Computed values

Crystal; Symmetry; System; Method; Remark; Result
Nb-V-W-Mo compound NbV2W3Mo6; Cmmm; (010) slab, 9.4 Å thick film; r2SCAN; -; N(E) within ~0.2 eV of EF 0.881 states/eV per atom
K2NaInBr4 (potassium sodium indium bromide); P2/m; neutral interstitial O atom (O_i), 32 atoms per supercell, pure elements as reference; PBEsol; -; E_f -0.42 eV
Sc2N; R-3m; (11-20) surface, 9.6 Å film; r2SCAN; -; N(E) within ~0.2 eV of EF 0.961 states/eV per atom
Rh-Pt compound Rh3Pt; Pm-3m; neutral Rh vacancy (V_Rh), Pt-rich limit, 32-atom supercell; r2SCAN+SOC; -; E_f 1.40 eV
Ag3PS4 (silver orthothiophosphate); Pmn21; Se incorporated on the Ag sublattice (Se_Ag) (site 1 of 2), on 1 of 12 sublattice sites; PBEsol; -; "total magnetic moment per cell 1 Bohr magnetons; largest local spin magnetic moment μ_spin 0.226 Bohr magnetons"
Ti2InS; R-3m; Hf substituting for Ti, 1 in 14; r2SCAN+SOC; doubtful: it includes the strain energy of another functional's geometry; substitution energy E_sub 0.19 eV
Mg2Zn5O7 (magnesium zinc oxide); Cm; neutral O vacancy (V_O) (site 4 of 7), 28 atoms per supercell, pure elements as reference; MACE-MPA-0 (machine-learned potential); -; E_f 4.72 eV
CsCl-type TiRu; -; Ag incorporated on the Ti sublattice (Ag_Ti), on 1 of 16 sublattice sites; r2SCAN; -; "lattice constant a 3.070 Å; average distance from the dopant site to its 8 nearest neighbors 2.748 Å; relative change in volume per atom 0.267 %"